Computed values

r²SCAN run on cobalt disilicide (CoSi2) [Fm-3m, no. 225], suspended (111)-oriented film, 1.84 nm in thickness,, 18 atomic layers thick, terminated on each side by Si 0.77 Å above the next Co plane before relaxation, ordered top-side H adsorption at 8.2×10¹⁴ atoms/cm², [10-1] transport at 300 K, resolved by projection onto atom-centered spheres finished: ballistic conductance fraction on the H adatoms = 0.1 %, proportion of the total ballistic conductance G_bal in atomic plane 1 from the top (a plane of silicon) = 1.4 %, proportion of the total ballistic conductance G_bal in atomic plane 2 from the top (a plane of cobalt) = 6.7 %, proportion of the total ballistic conductance G_bal in atomic plane 3 from the top (a plane of silicon) = 1.0 %, proportion of the total ballistic conductance G_bal in atomic plane 4 from the top (a plane of silicon) = 1.4 %, proportion of the total ballistic conductance G_bal in atomic plane 5 from the top (a plane of cobalt) = 9.6 %
RPBE//rev-vdW-DF2 run on reaction CO2* → CO* + O* on Ru(0001) precovered with 9.8 CO per nm², slab cell with a surface area of 1.02 nm² (remark: not checked against measurements) finished: ΔrE for separately adsorbed species = -0.09 eV
harmonic transition-state theory on rev-vdW-DF2 run on the reaction BH3* → BH2* + H* on Mo(110) precovered with 8.0 O per nm², 1.12 nm² cell (remark: this method missed its lab check on clean surfaces' barriers) finished: log10 of the reverse reaction rate per site in s⁻¹ at unit coverages and 300 °C = 9.0
PBEsol on r²SCAN+rVV10 geometries run on a shorted capacitor of tetragonal (P4mm) BaTiO3 (001) between Ir(001) electrodes, 16 cation planes thick, ending in TiO2 below and BaO above, fcc Ir strained to fit the film, abrupt single-domain model, at the top electrode (remark: the same calculation in r2SCAN+rVV10 missed its lab check; carriers spilled into the film in r2SCAN+rVV10, so barriers and fields reflect a pinned band edge, not the interface; includes any change in the interface's bonding) finished: n-type SBH difference between polarization states (away from minus toward the electrode) = -0.87 eV
optB88-vdW//rev-vdW-DF2 run on the reaction MoH2* → MoH* + H* on Si-terminated Mo3Si(110) (remark: the same calculation in rev-vdW-DF2 missed its lab check; the top lies below the separated reactants or products) finished: activation energy (Ea) relative to the adsorbed reactant state = 0.15 eV
harmonic transition-state theory on optB88-vdW//rev-vdW-DF2 run on reaction Cu(cod)* → Cu* + cod* on Cu(111), cod: 1,5-cyclooctadiene (remark: the same calculation in rev-vdW-DF2 missed its lab check on barriers) finished: decadic logarithm of the forward rate coefficient in s⁻¹ at 200 °C = 5.0, decadic logarithm of the forward rate coefficient in s⁻¹ at 300 °C = 6.4, decadic logarithm of the forward rate coefficient in s⁻¹ at 400 °C = 7.4, log10 of the reverse reaction rate per site in s⁻¹ at unit coverages and 300 °C = 12.1
r²SCAN run on amorphous multicomponent oxide with In, Ga and Zn cations in a mole ratio of 1:3:2, O atom (neighbours Zn at 1.99 Å (which has 4 O), Ga at 2.06 Å (5 O), In at 2.22 Å (5 O), In at 2.39 Å (4 O); 3.49 Å from the defect) at an O vacancy holding one H (charge 0; as H on metal; the missing O was bonded to 1 In, 1 Ga and 1 Zn; nearest metals Zn at 1.9 Å, In at 2.2 Å, Ga at 2.9 Å, Zn at 3.3 Å and Zn at 3.7 Å) (remark: a learned potential made the glass; this form is never the stable one in HSE06) finished: s-projected atomic spin population (PAW sphere) = 0.005 electrons, on-site p spin magnetisation within the PAW radius = 0.056 electrons
DD-RSH-CAM run on 4H-silicon carbide, substitutional cadmium on the silicon site, substitutional site 2b, coordination number 4 with C ligands, mean bond length at the site 1.89 Å finished: emission FWHM at 300 K for electron capture in charge state -1 = 0.42 eV
PBEsol on r²SCAN+rVV10 geometries run on freestanding Hf0.5Zr0.5O2 membrane with (001) faces and 6 cation layers, derived from the monoclinic P21/c polymorph, alternating Hf/Zr layers, coverage of 2 H2O per 27 Å² surface cell on each side (remark: not checked against measurements; sensitive to the arrangement of H) finished: absolute electrostatic potential energy difference between the vacuum regions on either side of the slab = 0.23 eV
HSE06 (partly with r²SCAN force constants) + T-matrix and Boltzmann transport run on cubic diamond (carbon), tungsten at a substitutional site, neutral charge state, spin moment 2 μB, defect density 1×10²⁰ cm⁻³ (remark: the same calculation in r2SCAN missed its lab check; leaves out scattering by the defect's spin or reorientation; from a small supercell, whose images affect the defect strongly) finished: phonon thermal conductivity at 300 K with the defect's mass mismatch but unchanged force constants = 524 W/(m·K), κ_lat at 300 K with the defect modeled as a pure force-constant perturbation = 766 W/(m·K)
r²SCAN run on amorphous multicomponent oxide with In, Ga and Zn cations in a mole ratio of 2:1:1, O atom (bonded to 1 In, 1 Ga and 1 Zn at 1.82 to 2.09 Å), no defects, quench #1 (remark: such values missed their lab check; a learned potential made the glass) finished: ¹⁷O NMR quadrupolar coupling parameter C_Q = 5.57 MHz, quadrupolar asymmetry = 0.04
HSE06 on r²SCAN geometries run on amorphous oxide of In and Ga in the atomic ratio 1:2, In atom (neighbours O at 2.04, 2.09, 2.17, 2.17 and 2.25 Å; nearest metal Ga at 3.14 Å; 4.07 Å from the defect) at interstitial H (charge 0; as H on metal; nearest metals Ga at 2.0 Å, Ga at 2.7 Å, Ga at 2.8 Å, Ga at 3.0 Å and Ga at 3.1 Å) (remark: a learned potential made the glass; this method's Ga and In couplings were 30 to 70% too small in two measured radicals; the isotropic part lacks core polarization; this form is never the stable one in HSE06) finished: isotropic part of the ¹¹⁵In hyperfine tensor = 42.3 MHz, principal value of A(¹¹⁵In) with the smallest magnitude = 40.4 MHz, principal hyperfine parameter Aii of ¹¹⁵In (second largest in magnitude) = 40.6 MHz, principal hyperfine parameter Aii of ¹¹⁵In (largest in magnitude) = 45.9 MHz
rev-vdW-DF2 run on reaction cyclo[CH2CH2CHCHCH]* → CpH* + H* on Mo/N-terminated β-Mo2N(001) finished: length of the breaking C-H bond in the transition state = 1.60 angstrom, ν_imag of the transition state (magnitude, slab frozen) = 918 cm⁻¹, net charge on the adsorbate at the saddle point (Bader partitioning) = -0.99 e, ΔE_ZPE‡ for the forward reaction = -0.13 eV
binary-encounter-Bethe (BEB) theory on Hartree-Fock orbitals with an ωB97M-V threshold run on gaseous GaMe2(StBu), name: (tert-butanethiolato)dimethylgallium (remark: not checked against measurements) finished: electron-impact total ionization cross section (TICS) at 70 eV = 23.1 Å², electron-impact total ionization cross section (TICS) at 100 eV = 22.3 Å², electron-impact total ionization cross section (TICS) at 200 eV = 17.6 Å², electron-impact total ionization cross section (TICS) at 500 eV = 10.4 Å², electron-impact total ionization cross section (TICS) at 1000 eV = 6.35 Å²
B2GP-PLYP-D3(BJ)//ωB97X-D3(BJ) run on gas-phase ion-pair formation e⁻ + BH2Ph → BHPh⁺ + H⁻ + e⁻ (remark: not checked against measurements) finished: thermochemical threshold at 0 K = 10.34 eV
RPBE + transition-state theory with r²SCAN vibrations run on Pt2Al3 [P-3m1, no. 164], paired Pt and Al vacancies (remark: the same calculation in r2SCAN missed its lab check on diffusion in compounds; a lower path may exist; an unusually large prefactor, for which the harmonic approximation is untested) finished: log10 of the defect diffusion coefficient along the c axis in cm²/s at 300 °C = -18.4
harmonic transition-state theory on r²SCAN+rVV10//rev-vdW-DF2 run on the reaction W(C2H4)F5* → WF5* + C2H4* on W(110) (remark: the same calculation in rev-vdW-DF2 missed its lab check on barriers; the saddle is mainly another motion than the bond's breaking) finished: log10 of the reverse reaction rate per site in s⁻¹ at unit coverages and 300 °C = -0.5
ωB97M-V//ωB97X-D3(BJ) run on gas-phase dissociation SeMe(iPr)⁺ → Se(iPr)⁺ + CH3 (remark: not checked against measurements) finished: energy of dissociation at 0 K = 3.15 eV
rev-vdW-DF2 run on β-Si3N4(0001) with 6.0 NH2 and 6.0 NH per nm², band of the N-H stretch of weakly hydrogen-bonded NH bonded to two Si (2 modes per cell) at the reacting site before the step N-H* + SiH2I2 → N-SiH2I* + HI, 1.5 nm² cell finished: mean bond distance of the stretching bonds = 1.032 angstrom
DD-PBE0 on HSE06 geometries run on beta-gallium oxide, pair made of substitutional fluorine on the oxygen site and a gallium vacancy, charge +1, spin 3/2, on the Ga site with 4 O at a mean 1.84 Å and the O site with 3 Ga at a mean 1.91 Å, about Cs symmetry, nucleus: Ga with 6 O at 1.93 to 2.07 Å, 1.99 Å from the atom with the most spin, mean of 2 alike (remark: the ground state is unsure; the isotropic part lacks core polarization) finished: A_iso(⁶⁹Ga) = -23.2 MHz, b(⁶⁹Ga) (axial hf term, A∥ = a + 2b) = -0.25 MHz
r²SCAN run on H interstitial at the SiO2/Si0.75Ge0.25(001) interface (Si0.75Ge0.25 strained to Si), 0.9-Å depth in Si0.75Ge0.25 relative to interface 2, 2 Si first neighbours at q = +1 versus 1 at q = -1 (remark: one site in one model; the same calculation in HSE06 missed its lab check) finished: trap energy ET − EV for the +1/-1 transition, with respect to the Si0.75Ge0.25 valence band = 0.36 eV
PBE0-D3(BJ) run on gaseous ZrBr (remark: spin-orbit coupling is treated only roughly; a ground state's spin is unsure) finished: quartet → BS doublet spin-state energy ΔE = 23.1 kJ mol⁻¹
dielectric-dependent range-separated hybrid r²SCAN run on Sb on S's site in free-standing monolayer 1T-HfS2 (remark: such values missed their lab check) finished: (+2/+1) CTL above the VBM = 1.05 eV, (+2/+1) CTL below the CBM = 2.00 eV, defect level ε(+2/+1) with respect to the vacuum level = -6.44 eV, (+1/0) CTL above the VBM = 1.57 eV, (+1/0) CTL below the CBM = 1.48 eV, defect level ε(+1/0) with respect to the vacuum level = -5.92 eV
r²SCAN run on iron monoaluminide (FeAl) [Pm-3m, no. 221], (110) cleavage, interlayer spacing 2.01 Å at the cut, mixed Fe/Al termination on both faces (remark: a lower, probably false magnetic state was set aside) finished: unrelaxed E_sep (opening δ = 1.4 Å) = 4.017 J m-2, unrelaxed E_sep (opening δ = 1.9 Å) = 4.683 J m-2, unrelaxed E_sep (opening δ = 2.6 Å) = 5.083 J m-2, unrelaxed E_sep (opening δ = 3.6 Å) = 5.242 J m-2, ideal work of separation (rigid, fully separated) = 5.282 J m-2
LAK on r²SCAN geometries run on amorphous multicomponent oxide with In, Ga and Zn cations in a mole ratio of 2:3:1, O vacancy (charge +1; the missing O was bonded to 1 In and 2 Ga; nearest metals Ga at 1.8 Å, In at 2.1 Å, Ga at 2.6 Å, Ga at 3.4 Å and Ga at 3.7 Å) (remark: not checked against measurements; a learned potential made the glass; this form is never the stable one in HSE06) finished: standard deviation σ of the entire In, Ga and H hyperfine pattern in ESR = 154.4 mT, rms EPR linewidth ΔB_rms (whole pattern, In, Ga and H hyperfine structure, top-contributing nucleus left out) = 38.7 mT, spin PR (fraction of the ~170-atom supercell) = 0.055
r²SCAN run on cassiterite (tin dioxide), platinum interstitial finished: minimum Pt–O interatomic distance in charge state +4 = 1.98 angstrom, minimum Pt–O interatomic distance in charge state +3 = 1.99 angstrom, minimum Pt–O interatomic distance in charge state +2 = 2.00 angstrom
ωB97M-V//ωB97X-D3(BJ) run on the gas-phase dissociative electron attachment e⁻ + WF5(NH2) → WF5⁻ + NH2 (remark: not checked against measurements) finished: thermochemical threshold at 0 K = 0.89 eV
r²SCAN-D4//ωB97X-D3(BJ) run on gas-phase dissociative electron attachment e⁻ + Hdmap → CH3CH(CH2)OH⁻ + NMe2, parent molecule: 1-dimethylamino-2-propanol (remark: not checked against measurements) finished: thermochemical threshold at 0 K = 2.58 eV
PBEsol + Boltzmann transport with a constant mean free path run on LaIrGe [I41md, no. 109], r²SCAN geometry (remark: the same calculation in r2SCAN missed its lab check) finished: ordinary Hall coefficient R0 at 295 K in a weak field parallel to a (negative for electron-like carriers) = 2.14 ×10⁻¹⁰ m³/C, 295 K low-field ordinary Hall coefficient (B along c, electrons negative, holes positive) = -6.42 ×10⁻¹⁰ m³/C, ordinary ⟨RH⟩ (295 K, B → 0, orientation average) = -0.717 ×10⁻¹⁰ m³/C
r²SCAN+rVV10//rev-vdW-DF2 run on the reaction SiCl2I2* → SiClI2* + Cl* on Si-terminated IrSi(011) (axes b < a < c) (remark: the same calculation in rev-vdW-DF2 missed its lab check; only an estimate, as no saddle converged) finished: activation energy (Ea) relative to the adsorbed reactant state = 0.86 eV, ETS − E(gas-phase reactant) = -0.02 eV
ωB97M-V//ωB97X-D3(BJ) run on gas-phase formation of Ru(NH2NH)F4 and HF from RuF5 and N2H4 by protonolysis finished: Eckart tunneling factor at the highest transition state (100 °C, quartet path) = 1, Eckart tunneling factor at the highest transition state (200 °C, quartet path) = 1, Eckart tunneling factor at the highest transition state (300 °C, quartet path) = 1, Eckart tunneling factor at the highest transition state (400 °C, quartet path) = 1
r²SCAN run on amorphous In-Ga-Zn oxide (In:Ga:Zn = 3:2:1), O atom (bonded to 3 In and 1 Zn; 2.99 Å from the defect) at interstitial H (charge -1; as a hydroxyl; nearest metals Ga at 2.3 Å, Zn at 2.5 Å, Ga at 2.6 Å, In at 2.8 Å and In at 2.8 Å) (remark: not checked against measurements; a learned potential made the glass; metals trap two of the electrons, and in HSE06 such forms are almost never as stable as charge +1; includes a lasting rearrangement of the glass; without the cell's charged background, about 0.2 eV higher per unit of positive charge; with the core hole its sign may differ) finished: initial-state O 1s binding energy relative to the average for oxygen in the defect-free film = -0.11 eV, initial-state oxygen 1s core-electron binding energy minus that of the same atom without the defect = -0.25 eV